Relaxed structures from a DFT study of an N vacancy near the interface of Si3N4 on GaN(1-100)

They can include metastable forms and reference structures, such as a clean host or a free molecule. Learned potentials proposed many of the starting structures, and made any amorphous part.

A periodic cell (Ga80H18N149Si50, charge -3), relaxed in r2SCAN:
297
Lattice="12.7344 0 0 0 10.3688 0 -0.7444 -0.0573 24.4299" pbc="T T T"
H 7.743 9.919 0.006
Ga 7.827 2.597 0.446
Ga 4.729 2.441 0.493
Ga 10.989 2.447 0.521
N 4.639 4.466 0.635
N 1.383 4.579 0.626
N 1.46 9.639 0.607
Ga 1.52 2.533 0.664
N 10.898 4.459 0.72
N 7.735 4.609 0.667
N 10.873 9.686 0.683
Ga 1.33 7.702 0.88
Ga 4.615 7.721 0.894
Ga 10.882 7.72 0.925
N 4.783 9.678 0.874
Ga 7.759 7.709 0.969
N 7.811 9.65 0.988
N 12.59 1.927 1.543
N 9.386 1.953 1.53
Ga 12.574 10.341 1.52
N 3.135 1.925 1.609
N 6.306 1.982 1.592
Ga 3.012 5.136 1.588
Ga 12.52 5.139 1.649
Ga 9.396 0.017 1.741
Ga 6.171 5.124 1.707
Ga 9.328 5.128 1.708
N 2.963 7.093 1.736
Ga 3.073 10.335 1.651
Ga 6.266 0.05 1.815
N 6.152 7.061 1.839
N 12.474 7.099 1.822
N 9.332 7.069 1.872
Ga 12.56 2.541 3.429
Ga 9.375 2.553 3.439
N 3.002 4.511 3.447
N 12.557 9.712 3.413
Ga 3.054 2.557 3.455
Ga 6.221 2.569 3.466
N 6.178 4.505 3.533
N 9.344 4.493 3.526
N 12.538 4.493 3.479
N 3.009 9.692 3.478
Ga 2.976 7.73 3.56
Ga 6.162 7.747 3.623
Ga 9.348 7.745 3.644
Ga 12.519 7.752 3.603
N 6.202 9.707 3.601
N 9.389 9.708 3.553
N 1.431 1.926 4.369
N 4.626 1.927 4.413
N 7.802 1.926 4.414
N 10.973 1.923 4.384
Ga 1.403 5.135 4.404
Ga 4.572 5.148 4.434
Ga 10.951 5.135 4.44
Ga 1.405 10.342 4.382
Ga 4.582 10.346 4.45
Ga 10.997 10.343 4.423
Ga 7.762 5.148 4.467
N 1.389 7.093 4.473
N 4.557 7.101 4.493
N 7.75 7.099 4.527
N 10.943 7.09 4.521
Ga 7.799 10.349 4.48
Ga 1.407 2.552 6.237
N 1.394 9.693 6.23
Ga 10.959 2.547 6.254
Ga 4.595 2.565 6.266
Ga 7.775 2.56 6.272
N 1.4 4.505 6.255
N 4.573 4.515 6.277
N 7.749 4.507 6.297
N 10.935 4.498 6.282
Ga 1.385 7.735 6.298
Ga 4.561 7.746 6.318
Ga 7.744 7.743 6.343
Ga 10.931 7.732 6.336
N 4.565 9.701 6.277
N 7.774 9.696 6.293
N 10.972 9.69 6.264
N -0.178 1.909 7.19
N 2.995 1.927 7.19
N 6.18 1.934 7.213
N 9.37 1.915 7.198
Ga -0.197 5.126 7.192
Ga 2.983 5.147 7.206
Ga 9.338 5.134 7.222
Ga 6.158 5.152 7.224
N -0.203 7.082 7.218
N 2.97 7.1 7.224
N 6.148 7.105 7.247
N 9.33 7.087 7.245
Ga -0.176 10.325 7.191
Ga 2.968 10.341 7.181
Ga 6.168 10.35 7.172
Ga 9.375 10.332 7.179
Ga -0.184 2.525 9.049
Ga 2.992 2.576 9.037
N -0.207 4.477 9.036
Ga -0.237 7.716 9.041
Ga 2.959 7.748 9.045
N -0.178 9.671 9.034
N 2.965 9.703 9.019
N 6.157 9.715 8.986
N 9.35 9.671 8.994
Ga 9.353 2.545 9.051
Ga 6.171 2.584 9.067
N 2.992 4.525 9.06
N 6.15 4.528 9.069
N 9.297 4.492 9.065
Ga 9.29 7.718 9.074
Ga 6.139 7.761 9.076
Ga 4.571 0.028 9.874
Ga 10.911 5.086 9.944
N 10.893 7.038 9.943
N 1.357 7.082 9.949
Ga 7.76 10.344 9.879
Ga 10.939 10.281 9.914
N 1.426 1.901 9.999
N 7.769 1.937 10.006
N 10.953 1.865 9.977
N 4.564 1.986 10.017
Ga 1.382 5.123 9.96
Ga 7.713 5.148 10.046
Ga 4.58 5.169 10.023
N 4.539 7.121 9.992
N 7.698 7.099 10.048
Ga 1.4 10.317 9.995
Ga 1.284 7.732 11.745
N 10.934 9.58 11.704
N 7.748 9.678 11.654
N 4.605 9.776 11.655
Ga 1.461 2.52 11.835
Ga 10.961 2.45 11.825
N 10.883 4.394 11.754
N 1.397 4.467 11.794
Ga 10.813 7.638 11.758
Ga 4.478 7.818 11.786
Ga 7.794 2.595 11.86
Ga 4.559 2.673 11.873
N 7.643 4.547 11.917
N 4.602 4.623 11.902
Ga 7.633 7.753 11.901
N 1.423 9.688 11.866
Ga 6.215 0.048 12.555
N -0.323 6.959 12.63
Ga 9.346 10.139 12.637
N -0.105 1.847 12.748
N 6.168 1.97 12.659
Ga -0.251 4.958 12.693
N 2.839 7.105 12.716
N 9.373 1.725 12.811
Ga 9.317 4.953 12.788
Ga 2.932 5.168 12.772
N 9.252 6.938 12.787
Ga -0.239 10.244 12.75
Ga 3.126 10.337 12.772
N 3.034 1.929 12.997
N 5.981 7.38 12.963
Ga 6.106 5.305 13.068
H 6.161 2.155 13.665
H 11.966 9.912 14.15
Si 2.644 7.988 14.236
N 3.814 9.176 14.166
N 8.938 9.203 14.236
N -0.375 4.033 14.329
Si -0.326 7.417 14.291
Si -0.13 2.378 14.446
N 9.246 3.877 14.382
N 3.139 4.359 14.437
Si 5.425 8.561 14.376
N 6.344 9.978 14.391
Si 9.554 2.19 14.523
Si 9.249 7.544 14.459
N 1.026 8.442 14.621
Si 2.903 2.667 14.651
N 5.985 5.012 15.036
N 10.857 7.52 14.971
N 11.146 1.78 15.136
Si 7.846 10.045 15.209
N 1.38 2.141 15.371
N 0.255 6.268 15.396
N 8.378 6.335 15.522
H 11.15 0.864 15.569
N 8.549 1.234 15.648
Si 4.439 4.439 15.56
N 2.844 7.14 15.692
N 4.26 2.667 15.822
Si -0.429 4.819 15.82
N 5.534 7.589 15.783
Si 9.114 4.685 15.859
H 10.922 7.323 15.963
Si 6.715 6.32 16.079
Si 1.237 7.417 16.087
H 7.256 3.53 16.472
N 10.714 4.865 16.501
N 7.646 9.062 16.58
Si 4.148 7.121 16.716
H 6.668 8.82 16.708
N 2.17 0.07 16.861
N 8.184 3.568 16.895
N 4.208 5.383 17.027
Si 1.567 1.716 17.096
H 1.526 4.807 17.062
N 0.576 4.467 17.174
Si 8.584 1.89 17.317
Si 4.379 2.253 17.491
N 0.737 7.986 17.559
H 9.834 9.784 17.65
Si 0.982 9.689 17.827
N 6.537 6.275 17.947
N 11.983 9.906 17.932
N 4.727 0.605 18.021
Si 8.455 9.483 18.002
N 2.783 2.481 18.098
Si 10.79 5.34 18.116
N 3.786 8.099 18.091
Si 3.38 9.837 18.084
N 0.156 1.956 18.18
N 7.665 0.689 18.341
N 10.039 2.095 18.28
N 5.508 3.322 18.324
Si 5.285 5.117 18.334
N 10.841 7.034 18.313
Si 12.04 8.186 18.484
Si 0.281 3.649 18.642
Si 11.449 1.02 18.682
H 2.195 6.266 18.914
N 9.277 5.131 18.983
N 8.392 8.088 19.014
Si 6.125 0.325 19.068
N 11.512 4.197 19.187
N 2.027 9.842 19.205
Si 6.781 7.525 19.326
Si 9.917 3.507 19.416
Si 9.47 6.835 19.409
N 5.982 9.046 19.436
Si 3.341 7.008 19.456
Si 2.658 2.858 19.805
N 1.431 4.068 19.819
N 4.68 5.908 19.785
H 7.488 4.37 19.907
Si 5.687 2.873 20.024
N -0.155 8.356 20.087
H 5.27 8.964 20.158
N 11.077 0.474 20.366
N 5.86 1.226 20.539
Si 1.476 8.947 20.523
N 4.148 3.349 20.56
N 7.045 3.725 20.555
N 2.868 7.939 20.838
N 2.079 1.723 20.925
H -0.592 3.325 20.91
N 9.516 2.832 20.959
N 9.985 6.898 21.002
N 6.848 7.216 21.037
Si 4.203 4.92 21.24
Si 1.907 5.088 21.239
H 10.724 6.214 21.187
Si 11.88 9.506 21.175
H 2.793 1.118 21.311
H 6.42 6.351 21.345
Si 10.685 1.727 21.573
N -0.577 2.564 21.583
N 0.698 9.765 21.831
Si 8.06 3.23 21.869
Si 1.042 2.367 22.115
Si 5.885 1.035 22.318
N 1.316 6.408 22.318
H 11.652 3.952 22.419
Si 9.785 7.823 22.387
N 1.412 3.986 22.503
Si 2.652 7.543 22.533
Si 6.943 8.276 22.457
N 10.985 9.052 22.528
N 5.585 4.878 22.61
N 8.524 9.038 22.626
N 5.759 9.611 22.697
N 8.506 4.601 22.842
N 11.557 4.893 22.831
N 7.155 2.092 22.901
N 2.72 9.23 23.138
N 10.194 1.314 23.195
N 4.447 1.284 23.335
Si 0.481 5.187 23.334
Si 9.853 10.022 23.383
Si 1.242 10.124 23.388
N 1.089 1.442 23.538
Si 4.074 5.179 23.452
Si 10.025 5.156 23.546
Si 7.007 5.34 23.465
N 3.769 6.875 23.628
Si 4.222 9.954 23.569
N 9.921 6.818 23.725
N 6.918 7.041 23.653
H 0.13 6.868 24.023

A periodic cell (Ga80H18N149Si50, charge -2, net moment 1 μB), relaxed in r2SCAN:
297
Lattice="12.7344 0 0 0 10.3688 0 -0.7444 -0.0573 24.4299" pbc="T T T"
Ga 7.805 2.581 0.448
Ga 4.708 2.407 0.506
Ga 10.967 2.438 0.523
N 1.347 4.564 0.649
N 7.683 4.599 0.646
N 1.441 9.61 0.603
Ga 1.496 2.515 0.679
N 4.603 4.445 0.658
N 10.859 4.451 0.713
N 10.854 9.679 0.675
Ga 1.306 7.684 0.893
Ga 4.583 7.71 0.899
Ga 10.855 7.714 0.921
N 4.768 9.662 0.861
Ga 7.731 7.698 0.953
N 7.792 9.637 0.975
N 9.362 1.944 1.526
N 12.566 1.913 1.546
Ga 12.553 10.328 1.523
N 3.116 1.908 1.615
N 6.287 1.966 1.592
Ga 2.968 5.12 1.62
Ga 9.375 0.006 1.738
Ga 6.148 5.115 1.727
Ga 9.293 5.119 1.702
Ga 12.48 5.125 1.661
N 2.94 7.077 1.739
Ga 3.054 10.318 1.656
Ga 6.25 0.032 1.815
N 6.126 7.051 1.83
N 12.447 7.088 1.815
N 9.301 7.058 1.859
Ga 9.357 2.543 3.441
Ga 12.541 2.529 3.436
N 12.541 9.7 3.411
Ga 3.037 2.542 3.466
Ga 6.205 2.554 3.472
N 2.981 4.496 3.464
N 6.159 4.492 3.538
N 9.32 4.484 3.518
N 12.514 4.482 3.485
N 2.995 9.68 3.48
N 9.373 9.698 3.547
Ga 2.958 7.72 3.569
Ga 6.145 7.737 3.622
Ga 9.327 7.735 3.637
Ga 12.499 7.742 3.603
N 6.186 9.695 3.599
N 1.412 1.915 4.373
N 4.611 1.916 4.418
N 7.786 1.916 4.416
N 10.954 1.913 4.386
Ga 1.379 5.125 4.414
Ga 4.555 5.138 4.445
Ga 10.927 5.126 4.442
Ga 1.388 10.332 4.384
Ga 10.979 10.333 4.422
Ga 7.746 5.139 4.472
N 1.368 7.083 4.473
N 4.541 7.09 4.493
N 7.732 7.09 4.523
N 10.921 7.082 4.515
Ga 4.569 10.336 4.453
Ga 7.785 10.339 4.479
Ga 1.395 2.545 6.242
N 1.384 9.686 6.231
Ga 10.947 2.541 6.256
Ga 4.585 2.557 6.271
Ga 7.765 2.553 6.275
N 1.387 4.497 6.261
N 4.563 4.508 6.284
N 7.739 4.5 6.3
N 10.922 4.491 6.283
Ga 1.372 7.729 6.299
Ga 4.551 7.739 6.32
Ga 7.733 7.737 6.341
Ga 10.918 7.725 6.333
N 4.556 9.694 6.278
N 7.765 9.689 6.292
N 10.961 9.683 6.262
N -0.19 1.904 7.193
N 2.984 1.921 7.193
N 6.171 1.929 7.216
N 9.36 1.91 7.201
Ga -0.21 5.122 7.195
Ga 2.972 5.142 7.209
Ga 6.15 5.147 7.227
Ga 9.328 5.13 7.226
N -0.217 7.077 7.218
N 2.959 7.096 7.223
N 6.139 7.101 7.247
N 9.32 7.083 7.245
Ga -0.187 10.32 7.19
Ga 2.958 10.336 7.181
Ga 6.16 10.345 7.172
Ga 9.366 10.326 7.178
Ga -0.189 2.525 9.05
Ga 2.987 2.575 9.037
N -0.211 4.476 9.038
Ga -0.241 7.715 9.04
Ga 2.954 7.747 9.043
N -0.181 9.67 9.033
N 2.962 9.702 9.019
N 6.156 9.714 8.986
N 9.348 9.67 8.993
Ga 9.35 2.543 9.053
Ga 6.168 2.583 9.069
N 2.988 4.524 9.062
N 6.149 4.527 9.071
N 9.295 4.491 9.07
Ga 9.288 7.717 9.074
Ga 6.137 7.76 9.074
Ga 4.569 0.029 9.872
Ga 7.759 -0.024 9.878
Ga 10.91 5.087 9.948
N 10.89 7.039 9.944
N 1.353 7.083 9.947
Ga 10.937 10.282 9.914
N 1.422 1.902 10
N 7.766 1.938 10.008
N 10.95 1.866 9.98
N 4.56 1.986 10.018
Ga 1.378 5.125 9.96
Ga 7.712 5.149 10.046
Ga 4.578 5.17 10.02
N 4.537 7.122 9.989
N 7.696 7.1 10.047
Ga 1.398 10.318 9.994
Ga 1.289 7.736 11.742
N 10.939 9.584 11.704
N 7.755 9.682 11.654
N 4.611 9.78 11.652
Ga 1.462 2.524 11.835
Ga 10.966 2.454 11.826
N 10.89 4.398 11.759
N 1.401 4.47 11.794
Ga 10.82 7.643 11.759
Ga 4.484 7.822 11.78
Ga 7.797 2.599 11.861
Ga 4.563 2.676 11.871
N 4.606 4.625 11.9
N 7.651 4.551 11.919
Ga 7.64 7.758 11.897
N 1.427 9.692 11.865
Ga 6.221 0.055 12.548
N -0.314 6.963 12.633
Ga 9.352 10.146 12.634
N 6.171 1.975 12.658
Ga -0.244 4.963 12.699
N 2.846 7.11 12.711
Ga 3.132 -0.027 12.769
N 9.378 1.733 12.811
N -0.099 1.853 12.754
Ga 9.325 4.961 12.79
Ga 2.937 5.174 12.766
N 9.258 6.946 12.788
Ga -0.235 10.248 12.752
N 3.036 1.935 12.998
N 5.988 7.383 12.957
Ga 6.114 5.309 13.057
H 6.163 2.156 13.664
H 11.968 9.913 14.15
Si 2.657 7.996 14.226
N 3.828 9.182 14.163
N 8.955 9.214 14.239
N -0.344 4.044 14.342
Si -0.314 7.424 14.292
N 9.272 3.891 14.385
N 3.15 4.367 14.432
Si 5.441 8.568 14.365
N 6.358 9.986 14.385
Si 9.568 2.201 14.522
Si -0.12 2.386 14.451
Si 9.264 7.554 14.458
Si 2.91 2.676 14.649
N 1.04 8.454 14.616
N 6.002 5.017 15.028
N 10.87 7.522 14.972
N 11.157 1.789 15.141
Si 7.859 10.059 15.204
N 1.391 2.158 15.384
N 0.272 6.284 15.407
Si 4.454 4.447 15.547
N 8.402 6.343 15.529
H 11.16 0.864 15.555
N 8.563 1.248 15.648
N 2.86 7.152 15.686
N 4.27 2.678 15.819
Si -0.391 4.828 15.834
N 5.559 7.595 15.774
Si 9.148 4.697 15.864
H 10.933 7.316 15.962
Si 6.737 6.324 16.066
Si 1.255 7.438 16.082
H 7.294 3.533 16.447
N 10.751 4.864 16.511
N 7.66 9.079 16.578
Si 4.171 7.133 16.695
H 6.683 8.832 16.708
N 2.197 0.101 16.868
N 8.21 3.583 16.896
N 4.228 5.396 17.015
Si 1.588 1.748 17.108
H 1.566 4.851 17.081
N 0.62 4.504 17.207
Si 8.616 1.909 17.314
Si 4.402 2.265 17.482
N 0.762 8.015 17.555
H 9.865 9.804 17.62
Si 1.008 9.715 17.826
N 12.014 9.944 17.929
N 4.756 0.619 18.012
N 6.555 6.286 17.95
Si 8.49 9.502 17.985
N 2.813 2.5 18.114
Si 10.834 5.354 18.119
N 3.815 8.123 18.072
Si 3.404 9.863 18.078
N 0.201 1.998 18.228
N 7.702 0.707 18.339
N 10.074 2.125 18.282
N 5.535 3.332 18.313
Si 5.305 5.124 18.313
N 10.871 7.05 18.299
Si 12.058 8.213 18.467
Si 11.48 1.052 18.691
Si 0.339 3.698 18.688
H 2.218 6.288 18.905
Si 6.16 0.331 19.049
N 9.313 5.141 18.974
N 8.434 8.104 18.995
N 11.558 4.229 19.22
N 2.056 9.854 19.21
Si 6.828 7.546 19.295
Si 9.954 3.529 19.42
Si 9.504 6.846 19.394
Si 3.36 7.054 19.411
N 6.018 9.054 19.418
Si 2.696 2.848 19.822
N 4.651 5.896 19.759
N 1.522 4.12 19.875
H 7.513 4.357 19.891
Si 5.722 2.861 20
N -0.15 8.371 20.074
H 5.317 8.972 20.15
N 11.085 0.486 20.364
N 5.891 1.223 20.524
Si 1.476 8.952 20.512
N 4.191 3.331 20.563
N 7.033 3.764 20.565
N 2.859 7.915 20.823
H -0.589 3.343 20.936
N 2.095 1.736 20.951
N 9.521 2.85 20.958
N 9.992 6.896 20.995
N 6.849 7.222 21.003
Si 4.313 4.907 21.192
H 10.721 6.203 21.188
Si 11.877 9.511 21.169
H 2.792 1.107 21.329
H 6.532 6.309 21.288
Si 1.957 5.027 21.359
Si 10.682 1.731 21.573
N -0.572 2.565 21.589
N 0.698 9.758 21.828
Si 8.058 3.228 21.863
Si 1.036 2.343 22.143
Si 5.879 1.03 22.305
N 1.318 6.374 22.307
H 11.632 3.937 22.441
Si 9.778 7.822 22.377
Si 6.93 8.27 22.438
Si 2.632 7.544 22.516
N 10.974 9.054 22.517
N 1.41 3.953 22.585
N 5.459 4.887 22.603
N 8.51 9.027 22.619
N 5.745 9.602 22.674
N 8.455 4.612 22.834
N 11.53 4.883 22.838
N 7.135 2.101 22.89
N 2.711 9.214 23.127
N 10.176 1.313 23.186
N 4.437 1.274 23.324
Si 0.443 5.188 23.369
Si 9.839 10.019 23.377
Si 1.226 10.101 23.395
Si 4.003 5.169 23.523
Si 9.99 5.156 23.546
Si 6.95 5.329 23.457
N 1.069 1.413 23.555
N 3.714 6.846 23.623
N 6.864 7.026 23.628
Si 4.213 9.944 23.558
N 9.899 6.816 23.716
H 0.119 6.809 24.031
H 6.982 9.857 24.425

A periodic cell (Ga80H18N149Si50, charge -1), relaxed in r2SCAN:
297
Lattice="12.7344 0 0 0 10.3688 0 -0.7444 -0.0573 24.4299" pbc="T T T"
H 7.738 9.912 0.012
Ga 7.823 2.595 0.446
Ga 4.727 2.436 0.496
Ga 10.986 2.445 0.519
N 1.383 4.575 0.638
N 1.461 9.64 0.626
Ga 1.519 2.53 0.661
N 4.634 4.458 0.654
N 10.894 4.455 0.728
N 7.729 4.604 0.673
N 10.876 9.685 0.695
Ga 1.333 7.7 0.877
Ga 4.613 7.715 0.891
Ga 10.883 7.717 0.922
N 4.777 9.674 0.886
Ga 7.758 7.704 0.965
N 7.809 9.647 0.995
N 9.384 1.951 1.543
Ga 12.573 10.341 1.518
N 3.13 1.923 1.622
N 12.589 1.927 1.554
N 6.305 1.979 1.604
Ga 3.01 5.136 1.592
Ga 12.516 5.138 1.646
Ga 9.393 0.013 1.739
Ga 6.168 5.123 1.71
Ga 9.324 5.127 1.704
N 2.963 7.091 1.748
Ga 3.071 10.333 1.651
Ga 6.263 0.047 1.814
N 6.15 7.06 1.845
N 12.475 7.097 1.825
N 9.332 7.067 1.875
Ga 12.557 2.545 3.428
Ga 9.373 2.557 3.438
N 12.555 9.716 3.422
Ga 3.054 2.561 3.456
Ga 6.221 2.572 3.466
N 2.999 4.513 3.461
N 6.177 4.507 3.544
N 9.343 4.497 3.532
N 12.536 4.497 3.487
N 3.006 9.697 3.488
Ga 2.976 7.733 3.561
Ga 6.162 7.749 3.62
Ga 9.347 7.747 3.64
Ga 12.518 7.754 3.6
N 6.199 9.71 3.609
N 9.387 9.712 3.559
N 1.427 1.931 4.377
N 4.624 1.931 4.422
N 7.801 1.93 4.422
N 10.971 1.927 4.392
Ga 1.401 5.142 4.404
Ga 10.949 5.141 4.437
Ga 4.572 5.153 4.435
Ga 1.403 10.346 4.382
Ga 4.581 10.349 4.449
Ga 10.994 10.346 4.422
Ga 7.761 5.154 4.466
N 1.387 7.1 4.48
N 4.556 7.106 4.501
N 7.75 7.105 4.531
N 10.942 7.097 4.526
Ga 7.797 10.352 4.478
Ga 1.405 2.559 6.237
N 1.392 9.701 6.234
Ga 4.595 2.572 6.266
Ga 7.774 2.567 6.272
Ga 10.956 2.555 6.253
N 1.398 4.512 6.259
N 4.572 4.522 6.282
N 7.749 4.514 6.3
N 10.934 4.505 6.284
Ga 1.384 7.742 6.299
Ga 7.744 7.749 6.341
Ga 10.93 7.738 6.336
Ga 4.561 7.752 6.32
N 4.563 9.708 6.28
N 7.773 9.703 6.295
N 10.971 9.697 6.266
Ga 6.168 -0.014 7.17
N -0.179 1.918 7.191
N 2.993 1.934 7.189
N 6.179 1.941 7.215
N 9.369 1.922 7.198
Ga -0.198 5.135 7.192
Ga 9.336 5.141 7.222
Ga 2.982 5.155 7.206
Ga 6.159 5.16 7.224
N -0.205 7.09 7.22
N 2.968 7.108 7.225
N 6.147 7.114 7.248
N 9.33 7.095 7.245
Ga -0.178 10.332 7.191
Ga 2.966 10.348 7.18
Ga 9.374 10.338 7.178
Ga 2.99 2.583 9.035
N -0.206 4.485 9.033
Ga -0.237 7.723 9.042
Ga 2.959 7.755 9.046
N -0.179 9.68 9.03
N 2.965 9.711 9.014
N 6.158 9.724 8.983
N 9.349 9.679 8.99
Ga -0.186 2.534 9.05
Ga 6.172 2.593 9.069
Ga 9.353 2.551 9.051
N 2.99 4.532 9.056
N 6.15 4.535 9.065
N 9.298 4.499 9.063
Ga 9.291 7.725 9.075
Ga 6.139 7.769 9.078
Ga 4.571 0.033 9.875
Ga 7.761 -0.019 9.882
Ga 10.912 5.093 9.947
N 10.893 7.046 9.937
N 1.356 7.091 9.945
Ga 10.938 10.287 9.917
N 1.425 1.907 9.991
N 7.769 1.944 10.002
N 10.953 1.872 9.971
N 4.562 1.992 10.011
Ga 1.382 5.131 9.962
Ga 4.581 5.175 10.021
Ga 7.713 5.155 10.047
N 4.539 7.127 9.986
N 7.699 7.106 10.041
Ga 1.4 10.322 9.995
N 7.751 9.682 11.649
N 4.608 9.778 11.647
N 10.884 4.396 11.747
Ga 1.286 7.733 11.749
N 10.935 9.581 11.699
Ga 1.454 2.522 11.835
Ga 10.964 2.454 11.828
N 1.398 4.467 11.785
Ga 10.815 7.64 11.76
Ga 4.479 7.82 11.788
Ga 7.794 2.597 11.866
Ga 4.563 2.674 11.875
N 7.646 4.549 11.909
N 4.601 4.62 11.891
Ga 7.638 7.758 11.902
N 1.423 9.691 11.855
Ga 6.217 0.046 12.555
N -0.319 6.956 12.618
Ga 9.348 10.141 12.64
N -0.108 1.845 12.738
N 6.169 1.969 12.654
Ga -0.249 4.958 12.697
N 2.843 7.103 12.705
N 9.372 1.732 12.796
Ga 9.32 4.957 12.792
Ga 2.932 5.17 12.771
N 9.254 6.941 12.775
Ga -0.237 10.242 12.755
Ga 3.128 10.336 12.768
N 5.988 7.371 12.945
N 3.032 1.931 12.974
Ga 6.106 5.304 13.068
H 6.16 2.149 13.661
N 3.816 9.172 14.149
H 11.956 9.909 14.146
Si 2.646 7.985 14.233
N 8.936 9.2 14.228
N -0.374 4.031 14.324
Si -0.322 7.412 14.285
Si -0.129 2.377 14.445
N 9.248 3.879 14.373
N 3.143 4.353 14.424
Si 5.427 8.561 14.376
N 6.346 9.975 14.383
Si 9.553 2.192 14.522
Si 9.25 7.542 14.457
Si 2.902 2.665 14.648
N 1.028 8.442 14.605
N 5.985 5.012 15.018
N 10.86 7.513 14.957
N 11.145 1.776 15.123
Si 7.848 10.045 15.208
N 1.382 2.133 15.36
N 0.264 6.263 15.383
N 8.379 6.334 15.508
H 11.148 0.869 15.576
N 8.549 1.234 15.64
Si 4.442 4.434 15.553
N 2.846 7.141 15.687
N 4.26 2.662 15.814
Si -0.425 4.819 15.821
N 5.532 7.583 15.772
Si 9.118 4.684 15.857
H 10.926 7.323 15.951
Si 6.718 6.322 16.076
Si 1.238 7.417 16.085
H 7.261 3.523 16.456
N 10.718 4.864 16.498
N 7.646 9.057 16.574
Si 4.15 7.117 16.713
H 6.664 8.836 16.714
N 2.171 0.067 16.86
N 8.186 3.566 16.884
N 4.214 5.378 17.017
Si 1.568 1.712 17.096
H 1.532 4.806 17.062
N 0.582 4.466 17.172
Si 8.585 1.889 17.318
Si 4.381 2.248 17.488
N 0.734 7.984 17.553
H 9.836 9.781 17.638
Si 0.982 9.687 17.828
N 6.536 6.274 17.939
N 11.983 9.905 17.935
N 4.729 0.602 18.022
Si 8.459 9.48 17.998
N 2.785 2.48 18.093
Si 10.791 5.337 18.117
N 3.789 8.095 18.087
Si 3.381 9.835 18.084
N 0.159 1.956 18.18
N 7.666 0.685 18.335
N 10.04 2.094 18.281
N 5.513 3.317 18.321
Si 5.289 5.112 18.328
N 10.842 7.031 18.311
Si 12.038 8.185 18.485
Si 0.286 3.65 18.645
Si 11.45 1.019 18.685
H 2.198 6.264 18.927
N 9.277 5.127 18.983
N 8.394 8.086 19.011
Si 6.128 0.321 19.068
N 11.515 4.195 19.189
N 2.029 9.834 19.205
Si 6.785 7.526 19.324
Si 9.919 3.506 19.419
Si 9.472 6.832 19.408
N 5.982 9.042 19.436
Si 3.347 7.012 19.453
Si 2.662 2.849 19.803
N 1.439 4.066 19.825
N 4.681 5.901 19.781
H 7.491 4.367 19.914
Si 5.692 2.867 20.022
N -0.155 8.353 20.088
H 5.267 8.96 20.156
N 11.078 0.473 20.372
N 5.867 1.221 20.544
Si 1.475 8.94 20.522
N 4.152 3.34 20.558
N 7.042 3.725 20.563
N 2.869 7.932 20.843
N 2.079 1.715 20.923
H -0.588 3.315 20.912
N 9.516 2.83 20.965
N 9.985 6.897 21.004
N 6.85 7.214 21.037
Si 4.218 4.91 21.234
Si 1.913 5.07 21.249
H 10.733 6.222 21.181
Si 11.88 9.503 21.177
H 2.786 1.095 21.296
H 6.43 6.346 21.341
Si 10.685 1.726 21.578
N -0.576 2.561 21.592
N 0.7 9.757 21.836
Si 8.06 3.225 21.872
Si 1.044 2.353 22.116
Si 5.884 1.031 22.322
N 1.312 6.392 22.317
H 11.651 3.938 22.424
Si 9.785 7.822 22.388
N 1.417 3.969 22.514
Si 2.647 7.532 22.533
Si 6.94 8.273 22.457
N 10.985 9.051 22.534
N 5.566 4.87 22.617
N 8.523 9.034 22.64
N 5.756 9.607 22.706
N 11.557 4.877 22.847
N 7.153 2.089 22.914
N 8.5 4.594 22.853
N 10.195 1.316 23.21
N 2.716 9.216 23.154
Si 0.481 5.17 23.331
N 4.447 1.279 23.351
Si 9.852 10.02 23.387
Si 1.241 10.116 23.392
N 1.089 1.433 23.545
Si 4.056 5.161 23.461
Si 10.021 5.152 23.547
Si 6.999 5.335 23.463
N 3.753 6.856 23.635
Si 4.218 9.947 23.574
N 9.921 6.813 23.728
N 6.909 7.035 23.655
H 0.146 6.887 24.013
